DFT-PBEsol run on Ca3Al3Sn2NbO14 [#150] finished: calculated E_g^dir = 3.013 eV